## Bi2IrO5 (P1)
r2SCAN+rVV10 results
formation energy per atom: -1.15 eV atom⁻¹

## SrTa3Au (Pmma)
r2SCAN meta-GGA results
formation energy per atom: -0.24 eV atom⁻¹

## F12Mn7O (P-4)
r2SCAN+U+rVV10 results
formation energy per atom: -2.55 eV atom⁻¹

## Cu3FeGaO9Rh3 (P3m1)
r2SCAN+U results
formation energy per atom: -1.16 eV atom⁻¹

## Al2NbO5 (P-1)
r2SCAN meta-GGA results
formation energy per atom: -3.04 eV atom⁻¹

## Cr10GaNa7O20 (R3m)
r2SCAN+U results
formation energy per atom: -2.26 eV atom⁻¹

## ZrNb3C4 (R-3m)
r2SCAN meta-GGA results
formation energy per atom: -0.74 eV atom⁻¹

## Ba3MgTe4 (Pnma)
r2SCAN meta-GGA results
formation energy per atom: -1.78 eV atom⁻¹

## Cu2HfO3 (P-1)
r2SCAN meta-GGA results
formation energy per atom: -2.05 eV atom⁻¹

## Hf3In2Ga (P4/mmm)
r2SCAN meta-GGA results
formation energy per atom: -0.32 eV atom⁻¹

## O6Ru2Sr (P-31m)
HSE06 hybrid DFT results
formation energy per atom: -1.50 eV atom⁻¹

## CoAlCrBSe6 (P-31m)
r2SCAN+rVV10 results
formation energy per atom: -0.40 eV atom⁻¹

## CrGa4Ge (C2/m)
r2SCAN meta-GGA results
formation energy per atom: -0.04 eV atom⁻¹

## InN2Sc2 (R3m)
r2SCAN meta-GGA results
formation energy per atom: -1.41 eV atom⁻¹

## Cd4Hg3I2Te6 (Cm)
r2SCAN meta-GGA results
formation energy per atom: -0.43 eV atom⁻¹

## W2RuSi3 (P3)
r2SCAN meta-GGA results
formation energy per atom: -0.31 eV atom⁻¹

## Ga2Mo5 (Pmmm), nonmagnetic calculation
r2SCAN meta-GGA results
formation energy per atom: -0.15 eV atom⁻¹

## BaSe6SnY2 (C2/m)
r2SCAN meta-GGA results
formation energy per atom: -1.71 eV atom⁻¹

## La2NiO5 (Pc)
r2SCAN+U results
formation energy per atom: -2.65 eV atom⁻¹

## AlLaMn3N4 (I41/a)
r2SCAN meta-GGA results
formation energy per atom: -0.97 eV atom⁻¹

## SiTi2Zr (I41/amd)
r2SCAN meta-GGA results
formation energy per atom: -0.61 eV atom⁻¹

## OPtSn (R-3m)
r2SCAN+rVV10 results
formation energy per atom: -0.70 eV atom⁻¹

## Al2FeRh2Sc (P4/mmm)
r2SCAN meta-GGA results
formation energy per atom: -0.78 eV atom⁻¹

## HfO5V2 (Cc)
r2SCAN+U results
formation energy per atom: -3.00 eV atom⁻¹

## GaSi3Th2 (Imm2)
r2SCAN meta-GGA results
formation energy per atom: -0.63 eV atom⁻¹

## RuCd3Sn (R-3m)
r2SCAN+rVV10 results
formation energy per atom: -0.02 eV atom⁻¹

## N3Zn5 (R-3m)
r2SCAN+rVV10 results
formation energy per atom: -0.02 eV atom⁻¹

## MoO (Pm-3m)
r2SCAN meta-GGA results
formation energy per atom: -1.39 eV atom⁻¹

## Al2S3 (C2/m), nonmagnetic calculation
r2SCAN+rVV10 results
formation energy per atom: -1.23 eV atom⁻¹
lab value: Al2S3 (P61): formation enthalpy = -724 kJ/mol (single crystal, 298 K)

## HgNi3O8Sb (R-3m)
HSEsol results
formation energy per atom: -1.06 eV atom⁻¹

## O5PtScTm (P3m1)
r2SCAN meta-GGA results
formation energy per atom: -2.50 eV atom⁻¹

## BiSc3Te6 (P21/m)
r2SCAN+rVV10 results
formation energy per atom: -1.12 eV atom⁻¹